Relaxed structures from a DFT study of the etch step *Zn + *OH + HF(g) + NH3(g) → *Zn-F + H2O(g) + NH3(g) (HF turning OH into H2O, with NH3 as the proton's relay, with its F going to Zn) on amorphous InGaZnO4 with 6.9 OH per nm²

They can include metastable forms and reference structures, such as a clean host or a free molecule. Learned potentials proposed many of the starting structures, and made any amorphous part.

A slab (FGa12H18In12NO55Zn12), relaxed in r2SCAN+rVV10 with the first 49 atoms held:
111
Lattice="10.829 0 0 0.3179 10.7511 0 0 0 27.5" pbc="T T F"
H 6.159 1.301 6.038
H 9.985 6.903 6
O 6.706 1.677 6.732
H 1.831 8.44 6.737
O 10.09 6.826 6.95
O 8.868 9.608 7.05
H 6.772 5.285 7.134
O 2.513 8.651 7.381
H 3.297 10.146 7.561
Zn 3.717 7.121 7.902
Zn 6.086 3.032 8.03
O 6.423 4.947 7.963
O 2.601 5.678 8.016
In 7.698 0.346 8.124
Zn 0.766 6.134 8.088
Ga 9.493 8.29 8.071
O 3.888 10.652 8.162
O 5.386 7.717 8.442
O 4.489 2.702 9.114
O 0.259 7.92 9.051
O 1.716 3.176 9.243
Zn 1.709 9.127 9.236
Ga 4.83 9.322 9.173
O 7.258 2.042 9.269
In 2.622 1.39 9.402
H 9.552 5.044 9.396
O 10.501 5.272 9.447
O 6.345 10.305 9.376
O 8.415 7.617 9.45
In 3.377 4.463 9.578
In 6.727 6.307 9.645
O 9.246 10.389 9.787
O 0.994 0.127 9.881
O 3.435 8.629 10.243
In 5.629 1.426 10.6
O 8.09 4.944 10.619
O 4.987 5.459 10.582
Ga 10.218 0.599 10.681
O 9.913 2.411 10.734
Zn 8.079 2.971 10.749
In 10.23 7.105 10.838
In 7.68 9.351 10.783
In 0.573 3.853 10.89
O 3.678 0.929 11.12
O 2.184 5.177 11.183
Zn 4.381 7.154 11.381
O 6.287 7.765 11.385
O 6.467 2.804 11.964
Zn 2.419 8.977 11.968
O 0.563 8.501 11.885
O 6.588 0.079 11.966
O 1.537 2.357 12.115
O 10.405 5.54 12.212
Zn 5.685 4.583 12.278
Ga 8.682 4.99 12.435
O 9.96 0.333 12.522
O 8.765 8.317 12.46
Ga 2.886 1.185 12.863
O 3.299 7.322 12.9
Ga 7.105 7.556 13.081
Ga 10.287 9.327 13.104
O 8.899 3.297 13.171
O 7.185 5.725 13.215
In 2.301 5.442 13.274
O 3.045 10.111 13.317
In 10.746 2.164 13.434
In 6.534 1.242 13.601
O 4.268 4.626 13.646
O 4.447 1.653 13.885
O 6.003 8.503 14.174
Zn 4.094 8.62 14.153
O 1.621 1.327 14.452
O 0.969 4.076 14.519
Ga 4.721 3.256 14.735
O 1.364 6.596 14.85
O 10.799 9.595 14.849
O 6.601 2.932 15.049
Ga 8.412 3.377 14.973
O 7.389 0.046 15.096
Zn 1.882 10.288 15.215
H 1.878 7.294 15.307
O 9.724 2.115 15.423
O 9.133 4.966 15.478
O 8.303 7.978 15.65
Ga 6.924 9.204 15.628
Zn 9.209 0.304 15.739
Ga 0.213 5.383 15.738
O 2.951 8.721 15.754
In 1.476 2.568 16.078
O 3.627 3.203 16.271
Zn 10.213 8.477 16.362
Ga 8.469 6.36 16.518
H 3.53 8.869 16.518
H 3.611 4.044 16.744
H 6.417 2.066 16.823
O 5.683 9.174 16.946
O 1.414 0.706 17.026
O 10.287 6.675 16.95
O 0.984 4.304 17.168
O 9.996 10.132 17.384
H 0.62 0.453 17.524
O 7.112 5.756 17.523
H 6.51 6.477 17.736
H 6.098 9.545 17.739
H 5.162 1.68 17.795
N 6.169 1.815 17.787
H 0.539 4.373 18.018
H 9.227 10.163 17.985
H 6.764 0.743 18.169
H 6.377 2.619 18.37
F 7.56 10.512 18.481

A slab (FGa12H18In12NO55Zn12), relaxed in r2SCAN+rVV10 with the first 49 atoms held:
111
Lattice="10.829 0 0 0.3179 10.7511 0 0 0 27.5" pbc="T T F"
H 6.159 1.301 6.038
H 9.985 6.903 6
O 6.706 1.677 6.732
H 1.831 8.44 6.737
O 10.09 6.826 6.95
O 8.868 9.608 7.05
H 6.772 5.285 7.134
O 2.513 8.651 7.381
H 3.297 10.146 7.561
Zn 3.717 7.121 7.902
Zn 6.086 3.032 8.03
O 6.423 4.947 7.963
O 2.601 5.678 8.016
In 7.698 0.346 8.124
Zn 0.766 6.134 8.088
Ga 9.493 8.29 8.071
O 3.888 10.652 8.162
O 5.386 7.717 8.442
O 4.489 2.702 9.114
O 0.259 7.92 9.051
O 1.716 3.176 9.243
Zn 1.709 9.127 9.236
Ga 4.83 9.322 9.173
O 7.258 2.042 9.269
In 2.622 1.39 9.402
H 9.552 5.044 9.396
O 10.501 5.272 9.447
O 6.345 10.305 9.376
O 8.415 7.617 9.45
In 3.377 4.463 9.578
In 6.727 6.307 9.645
O 9.246 10.389 9.787
O 0.994 0.127 9.881
O 3.435 8.629 10.243
In 5.629 1.426 10.6
O 8.09 4.944 10.619
O 4.987 5.459 10.582
Ga 10.218 0.599 10.681
O 9.913 2.411 10.734
Zn 8.079 2.971 10.749
In 10.23 7.105 10.838
In 7.68 9.351 10.783
In 0.573 3.853 10.89
O 3.678 0.929 11.12
O 2.184 5.177 11.183
Zn 4.381 7.154 11.381
O 6.287 7.765 11.385
O 6.467 2.804 11.964
Zn 2.419 8.977 11.968
O 0.563 8.504 11.881
O 6.586 0.077 11.968
O 1.534 2.359 12.121
O 10.409 5.544 12.213
Zn 5.682 4.578 12.279
Ga 8.684 4.998 12.428
O 9.964 0.337 12.525
O 8.764 8.317 12.459
Ga 2.882 1.186 12.861
O 3.296 7.322 12.899
Ga 7.103 7.554 13.083
Ga 10.286 9.329 13.097
O 8.91 3.306 13.16
O 7.187 5.723 13.215
In 2.3 5.44 13.274
O 3.04 10.111 13.319
In 10.749 2.17 13.449
In 6.515 1.234 13.608
O 4.265 4.627 13.645
O 4.435 1.66 13.88
O 5.995 8.488 14.182
Zn 4.088 8.618 14.156
O 1.621 1.328 14.459
O 0.967 4.066 14.529
Ga 4.722 3.258 14.738
O 1.354 6.59 14.846
O 10.794 9.595 14.847
Ga 8.398 3.387 14.947
O 6.593 2.94 15.028
O 7.375 0.03 15.093
Zn 1.879 10.289 15.218
H 1.871 7.286 15.304
O 9.686 2.111 15.426
O 9.129 4.957 15.497
O 8.307 7.963 15.636
Ga 6.923 9.188 15.633
Zn 9.199 0.287 15.708
Ga 0.21 5.373 15.744
O 2.941 8.716 15.755
In 1.521 2.569 16.088
O 3.636 3.216 16.271
Zn 10.215 8.465 16.346
Ga 8.471 6.359 16.53
H 3.512 8.858 16.525
H 3.647 4.039 16.775
O 1.385 0.702 17.02
H 6.876 2.326 16.965
O 10.292 6.671 16.956
O 5.725 9.115 16.984
O 0.98 4.296 17.171
O 9.958 10.121 17.375
H 0.593 0.46 17.523
O 7.135 5.765 17.569
H 8.339 2.406 17.701
H 6.055 9.643 17.724
H 6.537 6.49 17.784
N 7.354 2.214 17.864
H 0.586 4.394 18.042
H 9.205 10.124 17.99
H 7.23 0.906 18.303
H 7.007 2.942 18.48
F 7.521 10.627 18.571

A slab (FGa12H18In12NO55Zn12), relaxed in r2SCAN+rVV10 with the first 49 atoms held:
111
Lattice="10.829 0 0 0.3179 10.7511 0 0 0 27.5" pbc="T T F"
H 6.159 1.301 6.038
H 9.985 6.903 6
O 6.706 1.677 6.732
H 1.831 8.44 6.737
O 10.09 6.826 6.95
O 8.868 9.608 7.05
H 6.772 5.285 7.134
O 2.513 8.651 7.381
H 3.297 10.146 7.561
Zn 3.717 7.121 7.902
Zn 6.086 3.032 8.03
O 6.423 4.947 7.963
O 2.601 5.678 8.016
In 7.698 0.346 8.124
Zn 0.766 6.134 8.088
Ga 9.493 8.29 8.071
O 3.888 10.652 8.162
O 5.386 7.717 8.442
O 4.489 2.702 9.114
O 0.259 7.92 9.051
O 1.716 3.176 9.243
Zn 1.709 9.127 9.236
Ga 4.83 9.322 9.173
O 7.258 2.042 9.269
In 2.622 1.39 9.402
H 9.552 5.044 9.396
O 10.501 5.272 9.447
O 6.345 10.305 9.376
O 8.415 7.617 9.45
In 3.377 4.463 9.578
In 6.727 6.307 9.645
O 9.246 10.389 9.787
O 0.994 0.127 9.881
O 3.435 8.629 10.243
In 5.629 1.426 10.6
O 8.09 4.944 10.619
O 4.987 5.459 10.582
Ga 10.218 0.599 10.681
O 9.913 2.411 10.734
Zn 8.079 2.971 10.749
In 10.23 7.105 10.838
In 7.68 9.351 10.783
In 0.573 3.853 10.89
O 3.678 0.929 11.12
O 2.184 5.177 11.183
Zn 4.381 7.154 11.381
O 6.287 7.765 11.385
O 6.467 2.804 11.964
Zn 2.419 8.977 11.968
O 0.556 8.509 11.886
O 6.573 0.072 11.964
O 1.539 2.364 12.123
O 10.408 5.543 12.212
Zn 5.68 4.574 12.286
Ga 8.686 4.992 12.429
O 9.968 0.34 12.528
O 8.757 8.312 12.478
Ga 2.889 1.185 12.863
O 3.304 7.323 12.902
Ga 7.091 7.544 13.072
Ga 10.278 9.335 13.106
O 8.916 3.305 13.173
O 7.19 5.717 13.216
In 2.32 5.432 13.275
O 3.053 10.108 13.316
In 10.753 2.177 13.451
In 6.531 1.243 13.602
O 4.274 4.618 13.659
O 4.443 1.656 13.879
O 6.008 8.429 14.228
Zn 4.099 8.621 14.161
O 1.614 1.316 14.455
O 0.975 4.061 14.528
Ga 4.741 3.244 14.753
O 1.373 6.583 14.842
O 10.787 9.579 14.86
O 6.605 2.943 15.01
Ga 8.395 3.395 14.962
O 7.772 10.721 14.978
Zn 1.879 10.279 15.213
H 1.881 7.282 15.304
O 9.7 2.134 15.455
O 9.134 4.978 15.495
Ga 6.907 9.232 15.646
Zn 9.205 0.305 15.71
Ga 0.226 5.372 15.734
O 2.947 8.719 15.76
O 8.25 7.992 15.892
In 1.533 2.559 16.085
O 3.634 3.205 16.27
Zn 10.208 8.485 16.39
H 3.536 8.92 16.505
Ga 8.518 6.334 16.616
H 3.658 4.012 16.796
O 5.61 9.428 16.888
O 1.4 0.7 17.029
O 10.342 6.676 16.966
O 0.97 4.282 17.166
O 9.999 10.168 17.394
H 0.591 0.455 17.506
H 9.015 2.613 17.547
H 5.87 10.118 17.511
O 7.332 5.545 17.723
H 0.613 4.418 18.048
H 9.229 10.223 17.98
H 7.725 3.509 18.061
H 6.707 6.17 18.101
F 7.215 0.425 18.236
H 7.588 1.399 18.228
N 8.269 2.661 18.241
H 8.707 2.785 19.147

A slab (FGa12H13In12O54Zn12), relaxed in r2SCAN+rVV10 with the first 49 atoms held:
104
Lattice="10.829 0 0 0.3179 10.7511 0 0 0 27.5" pbc="T T F"
H 6.159 1.301 6.038
H 9.985 6.903 6
O 6.706 1.677 6.732
H 1.831 8.44 6.737
O 10.09 6.826 6.95
O 8.868 9.608 7.05
H 6.772 5.285 7.134
O 2.513 8.651 7.381
H 3.297 10.146 7.561
Zn 3.717 7.121 7.902
Zn 6.086 3.032 8.03
O 6.423 4.947 7.963
O 2.601 5.678 8.016
In 7.698 0.346 8.124
Zn 0.766 6.134 8.088
Ga 9.493 8.29 8.071
O 3.888 10.652 8.162
O 5.386 7.717 8.442
O 4.489 2.702 9.114
O 0.259 7.92 9.051
O 1.716 3.176 9.243
Zn 1.709 9.127 9.236
Ga 4.83 9.322 9.173
O 7.258 2.042 9.269
In 2.622 1.39 9.402
H 9.552 5.044 9.396
O 10.501 5.272 9.447
O 6.345 10.305 9.376
O 8.415 7.617 9.45
In 3.377 4.463 9.578
In 6.727 6.307 9.645
O 9.246 10.389 9.787
O 0.994 0.127 9.881
O 3.435 8.629 10.243
In 5.629 1.426 10.6
O 8.09 4.944 10.619
O 4.987 5.459 10.582
Ga 10.218 0.599 10.681
O 9.913 2.411 10.734
Zn 8.079 2.971 10.749
In 10.23 7.105 10.838
In 7.68 9.351 10.783
In 0.573 3.853 10.89
O 3.678 0.929 11.12
O 2.184 5.177 11.183
Zn 4.381 7.154 11.381
O 6.287 7.765 11.385
O 6.467 2.804 11.964
Zn 2.419 8.977 11.968
O 6.601 0.11 11.948
O 0.573 8.482 11.917
O 10.407 5.523 12.204
O 1.513 2.336 12.311
Zn 5.694 4.607 12.271
Ga 8.68 4.975 12.433
O 8.79 8.305 12.352
O 9.983 0.311 12.52
Ga 2.919 1.199 12.826
O 3.286 7.37 12.877
Ga 10.246 9.294 13.118
O 8.91 3.29 13.197
In 2.281 5.509 13.246
O 7.161 5.701 13.178
Ga 7.167 7.56 13.168
O 2.871 10.199 13.36
In 6.51 1.304 13.568
In 10.687 2.063 13.559
O 4.232 4.658 13.619
O 4.387 1.703 13.905
O 5.927 8.72 13.987
Zn 4.079 8.689 14.093
O 0.939 4.193 14.479
Ga 4.755 3.325 14.721
O 1.313 6.687 14.762
O 1.465 1.292 14.913
O 10.643 9.62 14.875
O 7.353 0.122 15.019
O 6.572 3.006 14.994
Ga 8.372 3.411 14.994
O 8.094 7.811 14.973
H 1.871 7.369 15.212
Zn 1.742 10.136 15.17
Ga 6.985 9.238 15.408
O 9.626 2.127 15.485
O 9.108 5.007 15.483
O 2.935 8.588 15.634
Ga 10.963 5.542 15.663
Zn 9.116 0.323 15.824
In 1.61 2.928 15.992
O 3.701 3.33 16.299
Ga 8.413 6.549 16.275
H 3.24 8.653 16.543
Zn 10.573 8.701 16.736
O 10.19 6.868 16.804
H 3.882 4.068 16.894
O 6.35 9.086 17.11
O 0.937 4.493 17.163
F 1.217 9.886 17.155
O 7.06 6.225 17.396
H 6.006 9.919 17.447
O 9.267 9.983 17.411
H 6.604 7.056 17.588
H 8.371 9.694 17.625
H 0.373 4.429 17.94

A slab (FGa12H18In12NO55Zn12), relaxed in r2SCAN+rVV10 with the first 49 atoms held:
111
Lattice="10.829 0 0 0.3179 10.7511 0 0 0 27.5" pbc="T T F"
H 6.159 1.301 6.038
H 9.985 6.903 6
O 6.706 1.677 6.732
H 1.831 8.44 6.737
O 10.09 6.826 6.95
O 8.868 9.608 7.05
H 6.772 5.285 7.134
O 2.513 8.651 7.381
H 3.297 10.146 7.561
Zn 3.717 7.121 7.902
Zn 6.086 3.032 8.03
O 6.423 4.947 7.963
O 2.601 5.678 8.016
In 7.698 0.346 8.124
Zn 0.766 6.134 8.088
Ga 9.493 8.29 8.071
O 3.888 10.652 8.162
O 5.386 7.717 8.442
O 4.489 2.702 9.114
O 0.259 7.92 9.051
O 1.716 3.176 9.243
Zn 1.709 9.127 9.236
Ga 4.83 9.322 9.173
O 7.258 2.042 9.269
In 2.622 1.39 9.402
H 9.552 5.044 9.396
O 10.501 5.272 9.447
O 6.345 10.305 9.376
O 8.415 7.617 9.45
In 3.377 4.463 9.578
In 6.727 6.307 9.645
O 9.246 10.389 9.787
O 0.994 0.127 9.881
O 3.435 8.629 10.243
In 5.629 1.426 10.6
O 8.09 4.944 10.619
O 4.987 5.459 10.582
Ga 10.218 0.599 10.681
O 9.913 2.411 10.734
Zn 8.079 2.971 10.749
In 10.23 7.105 10.838
In 7.68 9.351 10.783
In 0.573 3.853 10.89
O 3.678 0.929 11.12
O 2.184 5.177 11.183
Zn 4.381 7.154 11.381
O 6.287 7.765 11.385
O 6.467 2.804 11.964
Zn 2.419 8.977 11.968
O 0.57 8.501 11.878
O 6.567 0.066 11.986
O 1.543 2.364 12.116
O 10.402 5.55 12.221
Zn 5.657 4.554 12.283
Ga 8.681 4.978 12.428
O 8.766 8.318 12.43
O 9.959 0.339 12.519
Ga 2.915 1.22 12.881
O 3.281 7.31 12.9
Ga 7.12 7.528 13.074
Ga 10.274 9.334 13.062
O 8.929 3.308 13.183
O 7.191 5.707 13.221
In 2.31 5.402 13.276
O 3.082 10.105 13.325
In 10.758 2.173 13.444
In 6.442 1.24 13.619
O 4.218 4.547 13.578
O 4.412 1.725 13.95
Zn 4.098 8.584 14.137
O 5.998 8.449 14.199
O 1.614 1.308 14.434
O 0.965 4.028 14.526
O 10.824 9.59 14.806
Ga 4.768 3.37 14.869
O 1.394 6.499 14.925
O 6.614 2.872 15.014
Ga 8.39 3.29 14.969
O 7.385 0.01 15.09
Zn 1.906 10.269 15.146
H 1.884 7.24 15.339
O 9.714 2.053 15.411
O 8.41 7.89 15.376
Ga 7.047 9.134 15.546
O 9.102 4.849 15.598
Zn 9.212 0.262 15.7
O 2.923 8.656 15.748
Ga 0.208 5.262 15.766
F 5.461 5.206 15.927
In 1.616 2.524 16.079
Zn 10.33 8.379 16.202
O 3.603 3.225 16.325
Ga 8.511 6.374 16.404
H 6.13 5.609 16.639
H 3.377 8.806 16.585
H 3.585 4.07 16.883
O 10.294 6.642 16.936
O 1.478 0.619 16.994
H 3.458 6.242 16.995
O 0.782 4.117 17.233
O 6.203 8.858 17.152
O 9.967 9.986 17.322
O 6.989 6.211 17.427
H 0.683 0.39 17.493
H 6.636 7.121 17.552
N 3.373 5.54 17.722
H 6.078 9.648 17.683
H 10.885 3.95 17.841
H 9.32 9.904 18.027
H 2.46 5.636 18.151
H 4.085 5.74 18.414

A slab (FGa12H18In12NO55Zn12), relaxed in r2SCAN+rVV10 with the first 49 atoms held:
111
Lattice="10.829 0 0 0.3179 10.7511 0 0 0 27.5" pbc="T T F"
H 6.159 1.301 6.038
H 9.985 6.903 6
O 6.706 1.677 6.732
H 1.831 8.44 6.737
O 10.09 6.826 6.95
O 8.868 9.608 7.05
H 6.772 5.285 7.134
O 2.513 8.651 7.381
H 3.297 10.146 7.561
Zn 3.717 7.121 7.902
Zn 6.086 3.032 8.03
O 6.423 4.947 7.963
O 2.601 5.678 8.016
In 7.698 0.346 8.124
Zn 0.766 6.134 8.088
Ga 9.493 8.29 8.071
O 3.888 10.652 8.162
O 5.386 7.717 8.442
O 4.489 2.702 9.114
O 0.259 7.92 9.051
O 1.716 3.176 9.243
Zn 1.709 9.127 9.236
Ga 4.83 9.322 9.173
O 7.258 2.042 9.269
In 2.622 1.39 9.402
H 9.552 5.044 9.396
O 10.501 5.272 9.447
O 6.345 10.305 9.376
O 8.415 7.617 9.45
In 3.377 4.463 9.578
In 6.727 6.307 9.645
O 9.246 10.389 9.787
O 0.994 0.127 9.881
O 3.435 8.629 10.243
In 5.629 1.426 10.6
O 8.09 4.944 10.619
O 4.987 5.459 10.582
Ga 10.218 0.599 10.681
O 9.913 2.411 10.734
Zn 8.079 2.971 10.749
In 10.23 7.105 10.838
In 7.68 9.351 10.783
In 0.573 3.853 10.89
O 3.678 0.929 11.12
O 2.184 5.177 11.183
Zn 4.381 7.154 11.381
O 6.287 7.765 11.385
O 6.467 2.804 11.964
Zn 2.419 8.977 11.968
O 0.563 8.504 11.881
O 6.586 0.077 11.968
O 1.534 2.359 12.121
O 10.409 5.544 12.213
Zn 5.682 4.579 12.279
Ga 8.684 4.998 12.427
O 9.964 0.337 12.525
O 8.764 8.317 12.459
Ga 2.882 1.186 12.861
O 3.296 7.322 12.899
Ga 7.104 7.554 13.083
Ga 10.286 9.329 13.097
O 8.91 3.306 13.16
O 7.187 5.723 13.215
In 2.3 5.44 13.274
O 3.04 10.111 13.319
In 10.749 2.17 13.449
In 6.515 1.234 13.608
O 4.265 4.627 13.645
O 4.436 1.66 13.881
O 5.995 8.488 14.182
Zn 4.088 8.618 14.156
O 1.622 1.328 14.459
O 0.967 4.066 14.529
Ga 4.722 3.258 14.738
O 1.353 6.59 14.845
O 10.794 9.595 14.846
Ga 8.398 3.386 14.947
O 6.593 2.94 15.028
O 7.376 0.03 15.092
Zn 1.878 10.29 15.217
H 1.87 7.286 15.303
O 9.686 2.111 15.426
O 9.129 4.956 15.497
O 8.309 7.962 15.63
Ga 6.924 9.187 15.632
Zn 9.2 0.287 15.708
Ga 0.21 5.373 15.744
O 2.94 8.716 15.755
In 1.521 2.57 16.088
O 3.636 3.217 16.271
Zn 10.215 8.465 16.345
Ga 8.47 6.36 16.527
H 3.509 8.857 16.527
H 3.647 4.039 16.775
O 1.384 0.703 17.02
H 6.878 2.325 16.965
O 10.291 6.672 16.955
O 5.733 9.11 16.988
O 0.98 4.296 17.171
O 9.957 10.12 17.374
H 0.592 0.46 17.522
O 7.133 5.769 17.566
H 8.342 2.405 17.699
H 6.064 9.64 17.727
H 6.536 6.495 17.78
N 7.356 2.215 17.864
H 0.586 4.395 18.042
H 9.205 10.124 17.99
H 7.232 0.906 18.305
H 7.012 2.945 18.479
F 7.523 10.629 18.576

A slab (FGa12H18In12NO55Zn12), relaxed in r2SCAN+rVV10 with the first 49 atoms held:
111
Lattice="10.829 0 0 0.3179 10.7511 0 0 0 27.5" pbc="T T F"
H 6.159 1.301 6.038
H 9.985 6.903 6
O 6.706 1.677 6.732
H 1.831 8.44 6.737
O 10.09 6.826 6.95
O 8.868 9.608 7.05
H 6.772 5.285 7.134
O 2.513 8.651 7.381
H 3.297 10.146 7.561
Zn 3.717 7.121 7.902
Zn 6.086 3.032 8.03
O 6.423 4.947 7.963
O 2.601 5.678 8.016
In 7.698 0.346 8.124
Zn 0.766 6.134 8.088
Ga 9.493 8.29 8.071
O 3.888 10.652 8.162
O 5.386 7.717 8.442
O 4.489 2.702 9.114
O 0.259 7.92 9.051
O 1.716 3.176 9.243
Zn 1.709 9.127 9.236
Ga 4.83 9.322 9.173
O 7.258 2.042 9.269
In 2.622 1.39 9.402
H 9.552 5.044 9.396
O 10.501 5.272 9.447
O 6.345 10.305 9.376
O 8.415 7.617 9.45
In 3.377 4.463 9.578
In 6.727 6.307 9.645
O 9.246 10.389 9.787
O 0.994 0.127 9.881
O 3.435 8.629 10.243
In 5.629 1.426 10.6
O 8.09 4.944 10.619
O 4.987 5.459 10.582
Ga 10.218 0.599 10.681
O 9.913 2.411 10.734
Zn 8.079 2.971 10.749
In 10.23 7.105 10.838
In 7.68 9.351 10.783
In 0.573 3.853 10.89
O 3.678 0.929 11.12
O 2.184 5.177 11.183
Zn 4.381 7.154 11.381
O 6.287 7.765 11.385
O 6.467 2.804 11.964
Zn 2.419 8.977 11.968
O 0.556 8.509 11.885
O 6.573 0.072 11.964
O 1.539 2.363 12.123
O 10.408 5.543 12.212
Zn 5.68 4.574 12.285
Ga 8.686 4.992 12.429
O 9.968 0.34 12.528
O 8.757 8.313 12.477
Ga 2.889 1.185 12.863
O 3.304 7.323 12.901
Ga 7.091 7.544 13.072
Ga 10.278 9.335 13.106
O 8.917 3.305 13.173
O 7.19 5.717 13.216
In 2.32 5.432 13.275
O 3.053 10.108 13.316
In 10.753 2.177 13.451
In 6.53 1.243 13.602
O 4.275 4.618 13.658
O 4.443 1.657 13.879
O 6.008 8.43 14.227
Zn 4.098 8.621 14.16
O 1.615 1.316 14.455
O 0.975 4.061 14.528
Ga 4.741 3.245 14.753
O 1.373 6.583 14.842
O 10.787 9.579 14.86
O 6.605 2.943 15.01
Ga 8.395 3.394 14.961
O 7.771 10.722 14.979
Zn 1.88 10.279 15.213
H 1.88 7.283 15.303
O 9.7 2.133 15.454
O 9.135 4.978 15.495
Ga 6.908 9.231 15.645
Zn 9.205 0.304 15.71
Ga 0.226 5.372 15.735
O 2.947 8.719 15.76
O 8.251 7.991 15.886
In 1.533 2.559 16.085
O 3.634 3.206 16.27
Zn 10.208 8.484 16.388
H 3.535 8.918 16.506
Ga 8.517 6.334 16.614
H 3.658 4.014 16.795
O 5.612 9.423 16.89
O 1.4 0.7 17.029
O 10.341 6.676 16.966
O 0.97 4.283 17.167
O 9.998 10.166 17.394
H 0.592 0.455 17.506
H 9.008 2.613 17.548
H 5.872 10.112 17.515
O 7.327 5.549 17.72
H 0.613 4.418 18.048
H 9.229 10.221 17.98
H 7.714 3.506 18.054
H 6.701 6.176 18.092
F 7.214 0.42 18.24
H 7.584 1.396 18.229
N 8.259 2.661 18.239
H 8.695 2.791 19.146
